Computed values

- RbInH2 (space group Pnma): DFT (r2SCAN) In–H nearest-neighbor distance 1.82 Å, Rb–H nearest-neighbor distance 2.95 Å
- Fr₂NaAcBr₆ (space group #225): r2SCAN+rVV10 Na–Br nearest-neighbor distance 2.84 Å, Ac–Br nearest-neighbor distance 2.99 Å, Fr–Br nearest-neighbor distance 4.12 Å
- Y₅Ru₂Zn (space group #140): DFT (r2SCAN) Y–Ru nearest-neighbor distance 2.81 Å, Y–Zn nearest-neighbor distance 3.25 Å
- CuInZrTe₃ (space group #62): r2SCAN+rVV10 Cu–Te nearest-neighbor distance 2.62 Å, Zr–Te nearest-neighbor distance 2.81 Å, In–Te nearest-neighbor distance 3.25 Å
- Er2Ni2Al (space group Immm): DFT (r2SCAN) Ni–Ni nearest-neighbor distance 2.48 Å, Ni–Al nearest-neighbor distance 2.51 Å, Er–Ni nearest-neighbor distance 2.82 Å
- Ir2AuSn4 (space group R-3m): DFT (r2SCAN) Ir–Sn nearest-neighbor distance 2.67 Å, Ir–Au nearest-neighbor distance 2.77 Å
- Sr3LaAl8 (space group P3m1): DFT (r2SCAN) Al–Al nearest-neighbor distance 2.86 Å, La–Al nearest-neighbor distance 3.36 Å, Sr–Al nearest-neighbor distance 3.37 Å
- KPbBr3 (space group Cmcm): r2SCAN+rVV10 Pb–Br nearest-neighbor distance 2.98 Å, K–Br nearest-neighbor distance 3.24 Å
- LaRu₂Al₁₀ (space group #63): DFT (r2SCAN) Ru–Al nearest-neighbor distance 2.58 Å, Al–Al nearest-neighbor distance 2.62 Å, La–Al nearest-neighbor distance 3.20 Å
- NaLiRuCl6 (space group P-31c): DFT (r2SCAN) Ru–Cl nearest-neighbor distance 2.34 Å, Li–Cl nearest-neighbor distance 2.53 Å, Na–Cl nearest-neighbor distance 2.81 Å
- Ti3MoIr2 (space group Cmmm): DFT (r2SCAN) Ti–Mo nearest-neighbor distance 2.65 Å, Ti–Ir nearest-neighbor distance 2.69 Å
- Na₆CdGe₂ (space group #12): DFT (r2SCAN) Cd–Ge nearest-neighbor distance 2.57 Å, Na–Ge nearest-neighbor distance 2.98 Å, Na–Na nearest-neighbor distance 3.11 Å
- C17H17NO2S (space group P21): r2SCAN+rVV10 H–O nearest-neighbor distance 0.98 Å, H–N nearest-neighbor distance 1.02 Å, C–H nearest-neighbor distance 1.08 Å, C–O nearest-neighbor distance 1.24 Å, C–C nearest-neighbor distance 1.39 Å, C–S nearest-neighbor distance 1.77 Å
- C₁₀H₈AgClN₂ (space group #15): r2SCAN+rVV10 C–H nearest-neighbor distance 1.08 Å, C–N nearest-neighbor distance 1.34 Å, C–C nearest-neighbor distance 1.38 Å, Ag–N nearest-neighbor distance 2.27 Å, H–Cl nearest-neighbor distance 2.58 Å
- W₄Mo₅ (space group #139): DFT (r2SCAN) Mo–Mo nearest-neighbor distance 2.73 Å, W–Mo nearest-neighbor distance 2.73 Å
- KCeBr₅ (space group #15): r2SCAN+rVV10 Ce–Br nearest-neighbor distance 2.71 Å, K–Br nearest-neighbor distance 3.28 Å
- Rb₃K₂IrO₆ (space group #12): DFT (r2SCAN) Ir–O nearest-neighbor distance 1.92 Å, K–O nearest-neighbor distance 2.68 Å, Rb–O nearest-neighbor distance 2.70 Å
- Tl₄Mn₃InF₁₂ (space group #229): r2SCAN+U Mn–F nearest-neighbor distance 2.07 Å, In–F nearest-neighbor distance 2.24 Å, Tl–F nearest-neighbor distance 3.04 Å
- YZr₂Co₃ (space group #123): DFT (r2SCAN) Zr–Co nearest-neighbor distance 2.71 Å, Y–Co nearest-neighbor distance 2.98 Å
- Ti₁₀Nb₄Ga (space group #12): DFT (r2SCAN) Nb–Nb nearest-neighbor distance 2.75 Å, Ti–Nb nearest-neighbor distance 2.78 Å, Ti–Ti nearest-neighbor distance 2.80 Å, Ti–Ga nearest-neighbor distance 2.83 Å
- Cs₂TlSbCl₆ (space group #225): r2SCAN+rVV10 Sb–Cl nearest-neighbor distance 2.63 Å, Tl–Cl nearest-neighbor distance 2.96 Å, Cs–Cl nearest-neighbor distance 3.96 Å
- GdZn₃As₃ (space group #194): DFT (r2SCAN) Zn–As nearest-neighbor distance 2.38 Å, Gd–As nearest-neighbor distance 2.95 Å
- Pd₁₅AuSn₄ (space group #123): DFT (r2SCAN) Pd–Sn nearest-neighbor distance 2.77 Å, Pd–Pd nearest-neighbor distance 2.81 Å, Pd–Au nearest-neighbor distance 2.82 Å
- K3PmSm2O6 (space group C2/m): DFT (r2SCAN) Sm–O nearest-neighbor distance 2.37 Å, Pm–O nearest-neighbor distance 2.39 Å, K–O nearest-neighbor distance 2.81 Å